Relaxed structures from a DFT study of interstitial O near the interface of SiO2 on the polar faces of 4H-SiC

They can include metastable forms and reference structures, such as a clean host or a free molecule. Learned potentials proposed many of the starting structures, and made any amorphous part.

A periodic cell (C91H8O64Si120), relaxed in r2SCAN:
283
Lattice="11.0972 0 0 -0.4268 11.089 0 -0.8096 0.6209 25.9901" pbc="T T T"
C 4.065 4.637 0.499
C 4.934 1.637 0.648
C 3.176 7.626 0.621
C 7.966 1.041 0.731
C 0.978 5.302 0.723
C 6.163 6.864 0.694
C 8.28 9.028 0.694
C 10.856 0.112 0.759
C 1.891 2.383 0.754
C 10.019 3.052 0.781
C 7.039 3.89 0.77
C 9.19 6.067 0.809
C 0.189 8.29 0.796
C 5.308 9.818 0.78
C 2.323 10.561 0.753
Si 3.629 2.901 1.231
Si 2.76 5.855 1.165
Si 6.601 2.176 1.342
Si 5.743 5.131 1.286
Si 7.86 7.322 1.344
Si 4.883 8.087 1.327
Si 1.902 8.819 1.337
Si 7.038 10.322 1.266
Si 1.465 0.662 1.374
Si 0.611 3.58 1.379
Si 8.743 4.318 1.384
Si -0.219 6.586 1.428
Si 9.988 9.5 1.37
Si 4.038 11.044 1.359
Si 9.638 1.366 1.49
C 2.758 5.846 3.121
C 6.602 2.153 3.23
C 3.626 2.901 3.159
C 5.735 5.114 3.188
C 7.884 7.321 3.227
C 4.885 8.074 3.211
C 1.913 8.808 3.226
C 7.041 10.314 3.186
C 4.041 11.039 3.238
C 1.476 0.671 3.255
C 9.609 1.39 3.325
C 0.626 3.612 3.258
C 8.743 4.358 3.257
C -0.213 6.574 3.282
C 10.008 9.523 3.252
Si 5.317 3.389 3.836
Si 2.348 4.129 3.817
Si 7.446 5.597 3.847
Si 4.456 6.343 3.818
Si 1.505 7.076 3.846
Si 6.6 8.573 3.83
Si 6.178 0.431 3.856
Si 3.192 1.181 3.853
Si 0.218 1.898 3.916
Si 8.306 2.635 3.885
Si 10.453 4.847 3.886
Si 9.59 7.807 3.882
Si 3.614 9.31 3.861
Si 0.627 10.029 3.875
Si 8.734 10.753 3.893
C 5.321 3.384 5.738
C 2.352 4.131 5.73
C 7.451 5.599 5.739
C 4.463 6.347 5.723
C 1.504 7.08 5.744
C 6.6 8.568 5.73
C 6.179 0.419 5.751
C 3.193 1.177 5.758
C 0.21 1.902 5.791
C 8.305 2.635 5.766
C 10.452 4.855 5.765
C 9.596 7.812 5.764
C 3.618 9.309 5.758
C 0.632 10.035 5.77
C 8.734 10.758 5.774
Si 1.491 0.674 6.403
Si 9.588 1.399 6.384
Si 6.593 2.141 6.374
Si 3.621 2.898 6.384
Si 0.648 3.634 6.378
Si 8.737 4.365 6.368
Si 5.739 5.115 6.355
Si 2.772 5.85 6.379
Si -0.206 6.585 6.369
Si 7.876 7.331 6.357
Si 4.896 8.071 6.368
Si 1.918 8.806 6.39
Si 10.023 9.537 6.396
Si 7.026 10.279 6.391
Si 4.046 11.031 6.392
C 8.741 4.364 8.245
C 5.738 5.117 8.238
C -0.199 6.592 8.245
C 7.878 7.338 8.233
C 1.489 0.682 8.295
C 9.586 1.397 8.257
C 6.587 2.132 8.257
C 3.621 2.896 8.285
C 0.652 3.638 8.256
C 2.769 5.853 8.278
C 4.901 8.069 8.264
C 1.921 8.812 8.283
C 10.028 9.544 8.28
C 7.028 10.281 8.283
C 4.046 11.028 8.294
Si 10.047 3.115 8.848
Si 7.003 3.862 8.835
Si 9.177 6.12 8.825
Si 7.88 0.921 8.909
Si 4.888 1.662 8.945
Si 1.917 2.414 8.926
Si 4.044 4.621 8.916
Si 1.063 5.356 8.91
Si 6.182 6.834 8.884
Si 3.202 7.579 8.916
Si 0.214 8.311 8.906
Si 8.318 9.05 8.901
Si 5.324 9.788 8.924
Si 2.34 10.539 8.93
Si -0.652 11.275 8.913
C 10.054 3.103 10.709
C 6.995 3.847 10.686
C 9.183 6.123 10.674
C 7.876 0.921 10.812
C 1.909 2.435 10.833
C 4.047 4.629 10.822
C 1.061 5.355 10.822
C 6.194 6.826 10.778
C 3.209 7.587 10.821
C 0.219 8.308 10.799
C 8.332 9.044 10.795
C 5.333 9.783 10.833
C 2.333 10.555 10.83
C -0.656 11.289 10.808
C 4.875 1.668 10.884
Si 8.74 4.362 11.104
Si 1.475 0.717 11.439
Si 9.576 1.431 11.439
Si 5.786 5.09 11.39
Si -0.241 6.575 11.405
Si 7.909 7.3 11.389
Si 1.919 8.824 11.436
Si 10.049 9.555 11.416
Si 7.056 10.27 11.431
Si 6.607 2.163 11.453
Si 3.593 2.931 11.506
Si 0.599 3.638 11.463
Si 2.771 5.867 11.451
Si 4.93 8.047 11.457
Si 4.044 11.004 11.493
C 8.74 4.346 12.828
C 1.414 0.773 13.302
C 5.833 5.049 13.271
C -0.263 6.55 13.31
C 7.944 7.262 13.286
C 1.925 8.844 13.314
C 10.095 9.574 13.296
C 7.128 10.228 13.306
C 9.522 1.456 13.389
C 6.607 2.155 13.388
C 0.538 3.65 13.43
C 2.78 5.915 13.352
C 4.987 7.969 13.381
C 4.259 10.769 13.396
C 3.547 3.045 13.456
Si 7.642 5.439 13.805
Si 8.332 2.888 13.877
Si 10.185 4.815 13.865
Si 4.576 6.259 13.913
Si 1.433 7.126 13.909
Si 9.633 7.83 13.865
Si 0.693 10.117 13.934
Si 8.787 10.76 13.935
Si 6.33 0.362 13.961
Si 0.094 1.908 14.001
Si 5.342 3.397 13.976
Si 2.202 4.295 14.046
Si 6.707 8.495 13.956
Si 3.654 9.096 14.02
Si 2.864 1.52 14.192
O 3.934 0.362 14.424
C 8.71 4.409 15.155
H 1.274 7.202 15.357
O 4.779 6.143 15.547
O 9.559 7.946 15.499
O 5.502 3.604 15.608
O 7.002 8.546 15.595
O 3.404 8.866 15.635
O 0.787 10.346 15.573
O 8.761 10.503 15.572
O 5.828 11.457 15.578
O 0.041 1.595 15.66
O 1.927 4.595 15.652
O 2.487 1.7 15.774
Si 8.491 8.997 16.145
H 8.687 4.445 16.242
Si 1.303 0.719 16.319
Si 5.164 4.901 16.522
H 10.131 1.592 17.043
Si 6.21 0.717 17.139
Si 2.368 5.167 17.11
Si 3.087 8.26 17.118
O 2.415 6.781 17.152
O 7.362 1.819 17.383
O 3.842 4.566 17.389
O 6.25 5.289 17.649
O 4.815 1.394 17.662
O 8.733 8.942 17.718
O 4.533 8.163 17.822
O 1.507 0.474 17.895
O 6.055 10.397 17.909
O 9.906 1.468 17.979
O 2.111 9.197 18.014
O 1.477 4.588 18.332
Si 8.535 2.154 18.437
O 8.716 3.77 18.538
O 8.923 6.472 18.727
Si 5.557 9.056 18.676
Si 1.442 10.349 18.939
Si 8.369 7.979 18.962
Si 4.526 2.18 19.067
O 6.76 8.06 19.086
Si 5.858 5.005 19.237
O 2.974 2.593 19.252
O 5.48 3.438 19.319
Si 8.676 5.066 19.509
Si 1.87 3.698 19.644
H 4.793 5.873 19.729
O 0.051 9.959 19.653
O 8.097 1.482 19.839
O 4.81 9.526 20.017
O 7.19 5.196 20.141
O 4.968 1.14 20.215
O 0.512 3.001 20.193
O 2.472 10.691 20.168
O 9.026 8.576 20.299
O 9.771 4.861 20.673
Si 4.03 10.772 20.663
Si 10.076 9.679 20.827
O 2.432 4.642 20.87
Si 8.66 1.167 21.31
Si -0.521 3.601 21.304
O 9.243 10.984 21.303
O 1.055 6.702 21.744
O 9.535 2.463 21.752
O -0.24 9.029 22.09
Si 1.656 5.25 22.166
O 4.488 10.719 22.218
O 7.353 0.93 22.254
O 0.415 4.222 22.496
Si 0.2 7.637 22.756
Si 5.61 11.527 23.081
O 9.974 6.791 23.199
O 2.54 5.519 23.497
O 5.229 1.576 23.863
O 1.152 7.913 24.043
O 8.838 4.461 24.097
O 4.101 3.702 24.22
O 9.785 2.04 24.322
O 5.085 5.989 24.308
O 3.945 8.184 24.264
O 6.691 8.236 24.277
O 2.392 10.116 24.33
O 8.699 10.391 24.326
O 6.136 10.626 24.303
O 0.001 11.229 24.332
O 2.621 1.584 24.365
Si 9.6 5.876 24.469
Si 3.68 5.181 24.601
Si 4.07 2.21 24.758
Si 5.329 7.512 24.816
Si 2.449 8.561 24.762
Si 7.315 9.67 24.831
Si 1.502 11.317 24.901
Si 9.636 11.629 24.886
Si 8.808 3.124 25.045
O 7.461 2.134 25.322
O -0.083 5.662 25.282
O 8.562 6.766 25.351
H 1 3.017 25.649
H 6.261 4.498 25.666
H -0.639 8.864 25.69
H 4.465 10.451 25.678

A periodic cell (C91H8O64Si120), relaxed in r2SCAN:
283
Lattice="11.0972 0 0 -0.4268 11.089 0 -0.8096 0.6209 25.9901" pbc="T T T"
C 4.058 4.634 0.5
C 4.931 1.634 0.641
C 3.169 7.623 0.623
C 7.961 1.039 0.729
C 0.97 5.3 0.721
C 6.157 6.861 0.693
C 8.275 9.026 0.693
C 10.85 0.11 0.754
C 1.885 2.38 0.752
C 10.014 3.049 0.777
C 7.032 3.887 0.769
C 9.182 6.065 0.808
C 0.182 8.287 0.796
C 5.302 9.814 0.775
C 2.317 10.558 0.751
Si 3.624 2.896 1.227
Si 2.752 5.851 1.165
Si 6.595 2.172 1.341
Si 5.737 5.127 1.286
Si 7.852 7.319 1.344
Si 4.876 8.083 1.326
Si 1.894 8.816 1.336
Si 7.032 10.319 1.263
Si 1.458 0.659 1.372
Si 0.604 3.577 1.376
Si 8.737 4.315 1.382
Si -0.227 6.583 1.429
Si 9.982 9.498 1.369
Si 4.032 11.041 1.354
Si 9.632 1.363 1.487
C 2.749 5.839 3.121
C 6.593 2.147 3.229
C 3.618 2.894 3.156
C 5.727 5.107 3.188
C 7.874 7.316 3.227
C 4.876 8.069 3.211
C 1.903 8.802 3.226
C 7.032 10.308 3.185
C 4.033 11.032 3.235
C 1.466 0.664 3.253
C 9.601 1.384 3.323
C 0.617 3.605 3.256
C 8.735 4.352 3.256
C -0.223 6.569 3.283
C 9.998 9.518 3.252
Si 5.308 3.382 3.836
Si 2.339 4.121 3.816
Si 7.437 5.59 3.847
Si 4.447 6.336 3.817
Si 1.496 7.069 3.847
Si 6.59 8.567 3.83
Si 6.168 0.424 3.855
Si 3.182 1.173 3.85
Si 0.208 1.892 3.915
Si 8.297 2.628 3.884
Si 10.444 4.84 3.886
Si 9.58 7.801 3.882
Si 3.604 9.303 3.86
Si 0.617 10.022 3.876
Si 8.724 10.747 3.893
C 5.31 3.374 5.737
C 2.341 4.119 5.729
C 7.442 5.591 5.739
C 4.454 6.337 5.721
C 1.493 7.069 5.745
C 6.589 8.561 5.731
C 6.165 0.411 5.75
C 3.18 1.166 5.755
C 0.198 1.893 5.791
C 8.294 2.627 5.766
C 10.442 4.846 5.767
C 9.584 7.804 5.765
C 3.605 9.297 5.757
C 0.619 10.025 5.773
C 8.721 10.751 5.775
Si 1.478 0.664 6.403
Si 9.575 1.392 6.385
Si 6.582 2.131 6.375
Si 3.61 2.884 6.382
Si 0.639 3.624 6.38
Si 8.726 4.357 6.369
Si 5.73 5.104 6.354
Si 2.763 5.837 6.377
Si -0.217 6.577 6.37
Si 7.864 7.323 6.358
Si 4.884 8.06 6.366
Si 1.905 8.794 6.392
Si 10.007 9.529 6.399
Si 7.012 10.273 6.393
Si 4.031 11.02 6.39
C 8.73 4.355 8.247
C 5.729 5.102 8.236
C -0.213 6.584 8.247
C 7.863 7.328 8.234
C 1.473 0.667 8.296
C 9.572 1.39 8.259
C 6.577 2.12 8.26
C 3.61 2.874 8.281
C 0.643 3.625 8.26
C 2.763 5.832 8.274
C 4.888 8.055 8.261
C 1.904 8.793 8.288
C 10.006 9.536 8.285
C 7.008 10.276 8.287
C 4.025 11.013 8.29
Si 6.994 3.85 8.837
Si 9.164 6.111 8.828
Si 7.87 0.914 8.92
Si 4.879 1.642 8.943
Si 1.907 2.396 8.931
Si 10.037 3.105 8.853
Si 4.039 4.593 8.91
Si 1.053 5.347 8.906
Si 6.168 6.821 8.884
Si 3.191 7.556 8.913
Si 0.19 8.305 8.912
Si 8.29 9.043 8.905
Si 5.301 9.777 8.92
Si 2.32 10.522 8.93
Si -0.671 11.268 8.915
C 10.049 3.098 10.716
C 6.99 3.835 10.689
C 9.17 6.118 10.677
C 7.872 0.919 10.835
C 1.9 2.405 10.843
C 4.052 4.578 10.811
C 1.056 5.351 10.81
C 6.178 6.811 10.78
C 3.202 7.547 10.818
C 0.177 8.312 10.813
C 8.283 9.045 10.8
C 5.293 9.771 10.823
C 2.302 10.526 10.832
C -0.684 11.285 10.809
C 4.876 1.631 10.876
Si 8.732 4.356 11.11
Si 1.44 0.68 11.448
Si 5.779 5.074 11.39
Si 2.785 5.808 11.433
Si -0.253 6.57 11.406
Si 7.892 7.295 11.393
Si 1.899 8.782 11.417
Si 9.989 9.567 11.416
Si 6.997 10.275 11.441
Si 9.577 1.437 11.47
Si 6.598 2.156 11.461
Si 3.599 2.875 11.515
Si 0.603 3.638 11.452
Si 4.916 8.037 11.454
Si 4.004 10.981 11.495
C 8.74 4.347 12.834
C 1.395 0.749 13.316
C 5.834 5.048 13.273
C 2.852 5.737 13.313
C -0.262 6.562 13.313
C 7.941 7.267 13.289
C 2.101 8.549 13.256
C 9.896 9.624 13.28
C 6.952 10.278 13.326
C 6.607 2.165 13.396
C 0.562 3.691 13.389
C 5.001 7.993 13.38
C 3.979 10.938 13.42
C 9.56 1.486 13.474
C 3.58 2.853 13.493
Si 7.642 5.444 13.806
Si 8.337 2.9 13.901
Si 10.19 4.829 13.855
Si 4.583 6.255 13.911
Si 1.517 6.904 13.863
Si 9.62 7.85 13.874
Si 8.607 10.822 13.947
Si 6.117 0.422 13.976
Si 3.113 1.087 14.015
Si 0.196 2.007 14.03
Si 5.34 3.388 13.983
Si 2.277 4.145 14.049
Si 6.69 8.496 13.96
Si 3.686 9.129 14.029
Si 0.252 10.342 14.125
O 1.345 9.206 14.291
C 8.716 4.428 15.16
H 1.42 6.994 15.305
O 4.786 6.155 15.549
O 9.545 8.016 15.501
O 6.003 0.452 15.592
O 2.871 0.95 15.642
O 5.497 3.619 15.616
O 6.969 8.513 15.601
O 3.479 8.886 15.648
O 8.559 10.555 15.574
O 0.496 2.04 15.698
O 2.047 4.504 15.659
O 0.121 10.638 15.733
Si 8.44 9.032 16.145
H 8.694 4.479 16.246
Si 1.402 0.79 16.343
Si 5.185 4.921 16.532
H 10.363 2.03 17.078
Si 2.405 5.166 17.105
O 2.421 6.788 17.141
Si 3.088 8.278 17.111
Si 6.183 0.75 17.155
O 7.397 1.801 17.329
O 3.884 4.606 17.44
O 6.28 5.305 17.654
O 8.721 8.992 17.711
O 4.847 1.449 17.771
O 1.624 0.591 17.927
O 9.983 1.615 17.866
O 4.499 8.182 17.883
O 2.078 9.245 17.947
O 6.054 10.402 17.859
O 1.493 4.592 18.318
Si 8.57 2.182 18.373
O 8.683 3.802 18.524
O 8.947 6.507 18.698
Si 5.571 9.08 18.672
Si 8.385 8.011 18.946
Si 1.48 10.403 18.922
O 6.774 8.077 19.068
Si 4.557 2.237 19.163
O 3.003 2.643 19.307
Si 5.88 5.06 19.25
O 5.515 3.494 19.398
Si 8.688 5.107 19.488
O 0.079 10.034 19.638
Si 1.877 3.733 19.654
H 4.817 5.937 19.726
O 8.176 1.442 19.759
O 4.895 9.597 20.03
O 7.217 5.271 20.144
O 0.521 3.021 20.191
O 2.523 10.68 20.154
O 4.97 1.199 20.323
O 9.057 8.614 20.272
O 9.795 4.892 20.639
Si 4.062 10.796 20.691
Si -0.991 9.716 20.808
O 2.422 4.687 20.876
Si 8.672 1.178 21.27
Si -0.525 3.625 21.288
O 9.272 11.011 21.308
O 9.508 2.499 21.717
O 1.044 6.723 21.752
O -0.225 9.05 22.072
O 7.352 0.937 22.201
Si 1.642 5.273 22.176
O 4.497 10.701 22.249
O 0.401 4.24 22.493
Si 0.187 7.659 22.757
Si 5.626 11.542 23.072
O 9.959 6.813 23.201
O 2.524 5.534 23.509
O 5.242 1.598 23.844
O 8.835 4.465 24.094
O 1.131 7.927 24.052
O 4.082 3.705 24.214
O 9.77 2.035 24.308
O 5.079 5.988 24.308
O 3.932 8.177 24.264
O 6.673 8.25 24.272
O 2.39 10.114 24.332
O 8.71 10.376 24.326
O 6.165 10.66 24.302
O 0.001 11.239 24.327
O 2.629 1.577 24.357
Si 9.589 5.884 24.465
Si 3.671 5.184 24.604
Si 4.075 2.211 24.748
Si 5.319 7.512 24.815
Si 2.439 8.56 24.764
Si 7.316 9.672 24.83
Si 1.501 11.317 24.898
Si 9.634 11.627 24.88
Si 8.803 3.124 25.039
O 7.454 2.138 25.321
O -0.095 5.668 25.279
O 8.545 6.767 25.349
H 0.993 3.011 25.646
H 6.254 4.495 25.665
H -0.647 8.861 25.691
H 4.46 10.445 25.672

A periodic cell (C91H8O64Si120, charge -1, net moment 1 μB), relaxed in r2SCAN:
283
Lattice="11.0972 0 0 -0.4268 11.089 0 -0.8096 0.6209 25.9901" pbc="T T T"
C 4.062 4.639 0.477
C 4.927 1.64 0.625
C 3.174 7.627 0.608
C 10.851 0.106 0.744
C 7.961 1.042 0.713
C 1.889 2.384 0.732
C 7.034 3.89 0.749
C 0.975 5.3 0.708
C 6.163 6.862 0.676
C 8.279 9.024 0.683
C 2.318 10.56 0.733
C 10.013 3.054 0.761
C 9.183 6.064 0.792
C 0.185 8.286 0.776
C 5.303 9.816 0.759
Si 2.759 5.854 1.15
Si 3.627 2.903 1.214
Si 6.592 2.178 1.323
Si 5.738 5.128 1.273
Si 7.856 7.319 1.334
Si 4.882 8.085 1.313
Si 1.895 8.818 1.318
Si 7.034 10.319 1.25
Si 4.033 11.045 1.335
Si 1.458 0.663 1.357
Si 0.606 3.575 1.363
Si 8.737 4.316 1.366
Si -0.226 6.584 1.413
Si 9.985 9.495 1.358
Si 9.638 1.364 1.472
C 3.616 2.9 3.139
C 2.752 5.839 3.098
C 1.468 0.665 3.234
C 6.592 2.15 3.207
C 0.616 3.61 3.236
C 8.734 4.353 3.238
C 5.729 5.11 3.17
C 7.877 7.314 3.213
C 4.879 8.07 3.191
C 1.904 8.8 3.203
C 10 9.518 3.236
C 7.036 10.306 3.165
C 4.035 11.036 3.212
C 9.6 1.388 3.303
C -0.224 6.571 3.263
Si 6.174 0.425 3.829
Si 3.182 1.177 3.827
Si 5.308 3.384 3.811
Si 2.335 4.124 3.798
Si 7.436 5.59 3.834
Si 4.447 6.336 3.793
Si 1.496 7.064 3.824
Si 6.592 8.567 3.808
Si 3.607 9.303 3.834
Si 0.208 1.896 3.885
Si 8.297 2.627 3.865
Si 10.445 4.842 3.868
Si 9.581 7.801 3.866
Si 0.619 10.023 3.851
Si 8.727 10.751 3.869
C 6.17 0.41 5.721
C 3.181 1.166 5.727
C 8.297 2.627 5.745
C 5.309 3.373 5.716
C 2.337 4.119 5.709
C 10.438 4.844 5.749
C 7.439 5.589 5.727
C 4.449 6.328 5.697
C 1.488 7.06 5.717
C 6.59 8.555 5.708
C 3.605 9.291 5.725
C 0.619 10.022 5.745
C 8.73 10.75 5.747
C 0.194 1.896 5.76
C 9.582 7.801 5.751
Si 6.588 2.133 6.345
Si 5.726 5.103 6.34
Si 7.862 7.321 6.346
Si 4.881 8.05 6.331
Si 1.904 8.783 6.35
Si 4.034 11.018 6.347
Si 1.473 0.67 6.361
Si 9.577 1.391 6.362
Si 3.606 2.889 6.353
Si 0.636 3.624 6.36
Si 8.724 4.356 6.354
Si 2.758 5.837 6.36
Si -0.219 6.572 6.354
Si 10.011 9.526 6.377
Si 7.023 10.274 6.354
C 1.465 0.682 8.241
C 9.577 1.393 8.241
C 6.587 2.13 8.228
C 0.641 3.629 8.243
C 8.729 4.358 8.236
C 5.726 5.109 8.23
C -0.215 6.582 8.236
C 7.861 7.332 8.227
C 4.884 8.046 8.219
C 1.901 8.78 8.233
C 7.033 10.281 8.236
C 4.032 11.016 8.246
C 3.607 2.893 8.253
C 2.758 5.842 8.266
C 10.015 9.537 8.268
Si 10.037 3.11 8.839
Si 6.992 3.859 8.828
Si 9.161 6.115 8.821
Si 5.338 9.758 8.83
Si 2.292 10.514 8.826
Si 7.872 0.917 8.888
Si 4.886 1.671 8.877
Si 1.908 2.401 8.9
Si 4.032 4.611 8.906
Si 1.051 5.348 8.899
Si 6.161 6.83 8.878
Si 3.189 7.57 8.896
Si 0.2 8.301 8.892
Si 8.301 9.049 8.889
Si -0.662 11.269 8.893
C 10.048 3.104 10.703
C 6.983 3.851 10.685
C 9.16 6.127 10.674
C 5.349 9.759 10.694
C 2.28 10.522 10.678
C 7.877 0.927 10.805
C 4.883 1.67 10.801
C 1.91 2.415 10.816
C 4.035 4.612 10.819
C 1.051 5.349 10.815
C 6.16 6.838 10.786
C 3.193 7.581 10.817
C 0.204 8.302 10.792
C 8.301 9.058 10.793
C -0.658 11.283 10.795
Si 8.729 4.362 11.104
Si 4.021 10.986 11.105
Si 1.493 0.681 11.405
Si 9.587 1.43 11.436
Si 6.599 2.159 11.441
Si 0.601 3.624 11.449
Si 5.768 5.097 11.392
Si -0.258 6.571 11.398
Si 7.879 7.311 11.388
Si 1.91 8.821 11.429
Si 10.023 9.55 11.396
Si 7.007 10.289 11.42
Si 3.601 2.896 11.491
Si 2.764 5.852 11.452
Si 4.896 8.085 11.465
O 3.905 10.586 12.65
C 8.734 4.346 12.831
C 1.514 0.685 13.291
C 5.812 5.089 13.281
C -0.288 6.54 13.306
C 7.898 7.282 13.292
C 1.888 8.811 13.336
C 10.026 9.569 13.275
C 6.996 10.287 13.328
C 9.574 1.451 13.407
C 6.608 2.172 13.384
C 0.559 3.624 13.41
C 2.777 5.865 13.363
C 4.905 8.069 13.447
C 3.584 2.927 13.467
Si 7.633 5.447 13.809
Si 8.351 2.879 13.881
Si 10.194 4.797 13.859
Si 4.547 6.301 13.943
Si 1.416 7.077 13.915
Si 9.595 7.824 13.855
Si 0.634 10.06 13.912
Si 8.726 10.777 13.922
Si 0.203 1.87 13.983
Si 5.348 3.418 13.957
Si 2.239 4.202 14.038
Si 6.651 8.532 13.974
C 4.027 11.003 14.015
Si 6.248 0.457 14.127
Si 3.122 1.231 14.148
Si 3.536 9.172 14.223
C 8.716 4.402 15.157
H 1.263 7.099 15.368
O 9.532 7.951 15.494
O 5.505 3.598 15.599
O 4.746 6.124 15.584
O 6.978 8.58 15.615
O 0.713 10.249 15.564
O 8.747 10.518 15.56
O 6.387 0.52 15.727
O 0.284 1.633 15.66
O 1.986 4.469 15.663
O 2.799 1.289 15.759
O 3.234 8.728 15.775
Si 8.48 9.015 16.141
H 8.698 4.438 16.244
Si 1.428 0.599 16.293
Si 5.16 4.87 16.538
H 10.288 1.748 17.041
Si 2.369 5.046 17.132
Si 6.255 0.79 17.285
O 2.378 6.657 17.265
Si 3.01 8.148 17.26
O 3.86 4.495 17.432
O 7.383 1.905 17.544
O 6.251 5.239 17.673
O 8.732 8.975 17.717
O 4.849 1.461 17.766
O 9.991 1.543 17.942
O 4.489 8.15 17.909
O 1.151 11.485 17.885
O 6.029 10.422 17.989
O 2.022 9.059 18.169
O 1.453 4.441 18.321
Si 8.644 2.211 18.485
O 8.816 3.826 18.595
Si 5.538 9.056 18.723
O 8.963 6.536 18.789
Si 8.373 8.037 18.98
Si 1.439 10.321 19
O 6.76 8.064 19.081
Si 4.529 2.201 19.181
Si 5.868 5.025 19.273
O 2.96 2.54 19.363
O 5.44 3.483 19.476
Si 8.716 5.124 19.556
Si 1.842 3.65 19.69
H 4.83 5.94 19.735
O 0.027 10.048 19.718
O 8.241 1.484 19.868
O 4.823 9.509 20.087
O 7.215 5.224 20.154
O 2.489 10.678 20.208
O 4.991 1.129 20.293
O 0.479 2.987 20.267
O 8.978 8.687 20.317
O 9.795 4.922 20.737
Si 4.039 10.758 20.723
O 2.406 4.656 20.862
Si 10.064 9.735 20.889
Si 8.688 1.207 21.38
Si -0.53 3.642 21.373
O 9.284 11.041 21.436
O 1.048 6.72 21.736
O 9.497 2.54 21.829
O -0.249 9.03 22.112
Si 1.662 5.278 22.171
O 7.34 0.955 22.254
O 4.492 10.7 22.274
O 0.433 4.251 22.544
Si 0.192 7.636 22.766
Si 5.613 11.543 23.105
O 9.962 6.791 23.189
O 2.564 5.567 23.477
O 5.229 1.604 23.854
O 1.145 7.904 24.047
O 8.842 4.455 24.073
O 4.062 3.706 24.186
O 3.94 8.176 24.249
O 6.679 8.252 24.249
O 2.617 1.574 24.335
O 9.782 2.032 24.319
O 5.098 5.986 24.291
O 2.383 10.107 24.306
O 8.701 10.382 24.312
O 6.152 10.654 24.324
O -0.002 11.226 24.313
Si 9.589 5.872 24.46
Si 3.685 5.191 24.592
Si 4.053 2.219 24.746
Si 5.329 7.512 24.803
Si 2.447 8.557 24.757
Si 7.318 9.669 24.829
Si 1.499 11.311 24.885
Si 9.636 11.62 24.88
Si 8.803 3.123 25.033
O 7.452 2.143 25.3
O -0.092 5.667 25.265
O 8.542 6.761 25.331
H 0.997 3.018 25.627
H 6.262 4.5 25.645
H -0.648 8.859 25.671
H 4.458 10.446 25.658
